First-principles data

crystal, symmetry, case, method, energy relative to the unstrained cell [meV/atom], "mean in-plane stress, positive in tension [GPa]"
PbSiGe2, P-4m2, +1% biaxial strain in the (001) plane, PET-MAD-S 1.6 (machine-learned potential), 1.470, 0.891